TiTaN2 in I41/amd, interstitial F, under 1 bar of F2, if no compound forms
functional: r²SCAN
remark: not checked against measurements; the real crystal is probably full of vacancies, unlike this ideal one
log₁₀ ceq (dissolved F atoms per host atom, T = 100 °C): -19.5
log₁₀ ceq (dissolved F atoms per host atom, T = 400 °C): -12.7
log₁₀ ceq (dissolved F atoms per host atom, T = 800 °C): -9.4

amorphous HfO2 bearing 6.7 OH groups per square nanometer, C atom (in C4H10O3P; bonded to 2 H and 2 C; one of 2 alike) of reacted BuPO3H2 (split into C4H10O3P (on Hf) and H (on O)), coverage 0.42 per nm²
functional: r2SCAN ΔSCF on r2SCAN+rVV10 geometries
remark: not checked against measurements; one small patch, and a learned potential made the glass; other products may be lower
core-level C 1s binding-energy shift (relative to C bonded to 2 H and 2 C in gaseous BuPO3H2, a mean over 2 such atoms): -0.94 eV
initial-state part of the C 1s shift (relative to C bonded to 2 H and 2 C in gaseous BuPO3H2, a mean over 2 such atoms): -0.22 eV
final-state (screening) part of the C 1s shift (relative to C bonded to 2 H and 2 C in gaseous BuPO3H2, a mean over 2 such atoms): -0.72 eV

one B adatom on unpassivated Ge(100) with buckled Ge–Ge dimers in a p(2×2) arrangement
functional: rev-vdW-DF2
remark: not checked against measurements; the adatom is metastable, as it's lower once it enters or rearranges the surface
adatom binding energy relative to the free atom (negative = bound): -3.835 eV

amorphous indium gallium zinc oxide with an atomic ratio of In:Ga:Zn = 2:3:1, O atom (neighbours Zn at 1.98 Å (which has 4 O), In at 2.11 Å (5 O), In at 2.11 Å (6 O)), defect-free, quenched sample 8, 1 eV broadening, energy scale calibrated to ZnO's measured peak
functional: r2SCAN with half a core hole
remark: not checked against measurements; a learned potential made the glass
σ_peak (O K-edge absorption, 1st of 5 peaks): 1.00 Mb
σ_peak (O K-edge, 2nd of 5 peaks): 0.88 Mb
O K-edge XANES peak cross-section (peak 3 of 5): 0.90 Mb
O K-edge XAS peak cross-section (peak 4 of 5): 0.74 Mb
O K-edge XAS peak cross-section (peak 5 of 5): 0.43 Mb